MgPmTlBr6 (P-31c) / r²SCAN+rVV10 shifted to the HSE06 gap / refractive index at 589 nm (across c) 1.96 / refractive index at 589 nm (along c) 1.94
NbSe3 (P21/m) / r²SCAN+rVV10 / resistivity times mean free path along worst axis 721 ×10⁻¹⁶ Ω m²